DFT results

CaPtAl2 (R3m, no. 160)
functional: DFT-r2SCAN
absorptive part of the interband relative permittivity at 3 eV: 4.8
absorptive part of the interband relative permittivity at 5 eV: 7.4

MgSi (P-1, no. 2)
functional: DFT-r2SCAN
absorptive part of the interband relative permittivity at 0.5 eV: 34
absorptive part of the interband relative permittivity at 0.75 eV: 28
absorptive part of the interband relative permittivity at 1 eV: 23
absorptive part of the interband relative permittivity at 1.25 eV: 21
absorptive part of the interband relative permittivity at 1.5 eV: 18
absorptive part of the interband relative permittivity at 2 eV: 19

Sc2MgTiC (P4/mmm, no. 123)
functional: DFT-r2SCAN
absorptive part of the interband relative permittivity at 3 eV: 12
absorptive part of the interband relative permittivity at 5 eV: 7.7

TiPt6Cu5 (Cmmm, no. 65)
functional: DFT-r2SCAN
absorptive part of the interband relative permittivity at 0.5 eV: 77
absorptive part of the interband relative permittivity at 0.75 eV: 51
absorptive part of the interband relative permittivity at 1 eV: 41
absorptive part of the interband relative permittivity at 1.25 eV: 34
absorptive part of the interband relative permittivity at 1.5 eV: 33
absorptive part of the interband relative permittivity at 2 eV: 27

InGa7Sn2 (Cmmm, no. 65)
functional: DFT-r2SCAN
absorptive part of the interband relative permittivity at 3 eV: 10
absorptive part of the interband relative permittivity at 5 eV: 2.2

Y3PtIn3Ge2 (P-62m, no. 189)
functional: DFT-r2SCAN
absorptive part of the interband relative permittivity at 0.5 eV: 27
absorptive part of the interband relative permittivity at 0.75 eV: 12
absorptive part of the interband relative permittivity at 1 eV: 14
absorptive part of the interband relative permittivity at 1.25 eV: 20
absorptive part of the interband relative permittivity at 1.5 eV: 22
absorptive part of the interband relative permittivity at 2 eV: 21

Pd4AuBi (C2/m)
functional: DFT-r2SCAN
absorptive part of the interband relative permittivity at 0.5 eV: 64
absorptive part of the interband relative permittivity at 0.75 eV: 62
absorptive part of the interband relative permittivity at 1 eV: 48
absorptive part of the interband relative permittivity at 1.25 eV: 36
absorptive part of the interband relative permittivity at 1.5 eV: 27
absorptive part of the interband relative permittivity at 2 eV: 17

ErNi2Ge2 (I4/mmm, no. 139)
functional: DFT-r2SCAN
absorptive part of the interband relative permittivity at 3 eV: 9.9
absorptive part of the interband relative permittivity at 5 eV: 8.7

PdAu5Zn4 (P4/mmm, no. 123)
functional: DFT-r2SCAN
absorptive part of the interband relative permittivity at 0.5 eV: 60
absorptive part of the interband relative permittivity at 0.75 eV: 43
absorptive part of the interband relative permittivity at 1 eV: 24
absorptive part of the interband relative permittivity at 1.25 eV: 18
absorptive part of the interband relative permittivity at 1.5 eV: 15
absorptive part of the interband relative permittivity at 2 eV: 10

La2Sc2As2O (I4/mmm)
functional: DFT-r2SCAN
absorptive part of the interband relative permittivity at 0.5 eV: 42
absorptive part of the interband relative permittivity at 0.75 eV: 22
absorptive part of the interband relative permittivity at 1 eV: 25
absorptive part of the interband relative permittivity at 1.25 eV: 19
absorptive part of the interband relative permittivity at 1.5 eV: 12
absorptive part of the interband relative permittivity at 2 eV: 5.8

Al5Si (Cmmm, no. 65)
functional: DFT-r2SCAN
absorptive part of the interband relative permittivity at 3 eV: 8.9
absorptive part of the interband relative permittivity at 5 eV: 1.7

Y5HfSb6 (C2/m)
functional: r2SCAN+rVV10
absorptive part of the interband relative permittivity at 3 eV: 12
absorptive part of the interband relative permittivity at 5 eV: 11

Y2MgP (R-3m, no. 166)
functional: r2SCAN+rVV10
absorptive part of the interband relative permittivity at 3 eV: 10
absorptive part of the interband relative permittivity at 5 eV: 5.6

Ce2PuO4Te (P4/mmm)
functional: r2SCAN+U
absorptive part of the interband relative permittivity at 3 eV: 3.2
absorptive part of the interband relative permittivity at 5 eV: 5.9

CeNi2Al5 (Immm, no. 71)
functional: DFT-r2SCAN
absorptive part of the interband relative permittivity at 3 eV: 17
absorptive part of the interband relative permittivity at 5 eV: 9.4

TiFeNi2 (P4/mmm, no. 123)
functional: DFT-r2SCAN
absorptive part of the interband relative permittivity at 3 eV: 23
absorptive part of the interband relative permittivity at 5 eV: 8.9

Ca2IrCu3Ga4 (P-4m2, no. 115)
functional: DFT-r2SCAN
absorptive part of the interband relative permittivity at 3 eV: 7.0
absorptive part of the interband relative permittivity at 5 eV: 6.8

Pt3CuSi5 (C2/c, no. 15)
functional: DFT-r2SCAN
absorptive part of the interband relative permittivity at 3 eV: 9.5
absorptive part of the interband relative permittivity at 5 eV: 9.2

YAgGa2Al2 (P-3m1)
functional: DFT-r2SCAN
absorptive part of the interband relative permittivity at 0.5 eV: 68
absorptive part of the interband relative permittivity at 0.75 eV: 57
absorptive part of the interband relative permittivity at 1 eV: 43
absorptive part of the interband relative permittivity at 1.25 eV: 38
absorptive part of the interband relative permittivity at 1.5 eV: 34
absorptive part of the interband relative permittivity at 2 eV: 27

Zr2Ir3Pt3 (Pmmm, no. 47)
functional: DFT-r2SCAN
absorptive part of the interband relative permittivity at 0.5 eV: 27
absorptive part of the interband relative permittivity at 0.75 eV: 29
absorptive part of the interband relative permittivity at 1 eV: 27
absorptive part of the interband relative permittivity at 1.25 eV: 25
absorptive part of the interband relative permittivity at 1.5 eV: 24
absorptive part of the interband relative permittivity at 2 eV: 21

La6Ag5Sn (Immm, no. 71)
functional: DFT-r2SCAN
absorptive part of the interband relative permittivity at 0.5 eV: 76
absorptive part of the interband relative permittivity at 0.75 eV: 41
absorptive part of the interband relative permittivity at 1 eV: 26
absorptive part of the interband relative permittivity at 1.25 eV: 26
absorptive part of the interband relative permittivity at 1.5 eV: 20
absorptive part of the interband relative permittivity at 2 eV: 13

PdCu5Au6 (Cmmm)
functional: DFT-r2SCAN
absorptive part of the interband relative permittivity at 0.5 eV: 75
absorptive part of the interband relative permittivity at 0.75 eV: 23
absorptive part of the interband relative permittivity at 1 eV: 10
absorptive part of the interband relative permittivity at 1.25 eV: 6.5
absorptive part of the interband relative permittivity at 1.5 eV: 7.4
absorptive part of the interband relative permittivity at 2 eV: 10

Ba2Zn3Al4Si (P-4m2)
functional: DFT-r2SCAN
absorptive part of the interband relative permittivity at 3 eV: 16
absorptive part of the interband relative permittivity at 5 eV: 5.6

Sr2Pt3InAl4 (P-4m2, no. 115)
functional: DFT-r2SCAN
absorptive part of the interband relative permittivity at 0.5 eV: 58
absorptive part of the interband relative permittivity at 0.75 eV: 41
absorptive part of the interband relative permittivity at 1 eV: 34
absorptive part of the interband relative permittivity at 1.25 eV: 25
absorptive part of the interband relative permittivity at 1.5 eV: 20
absorptive part of the interband relative permittivity at 2 eV: 15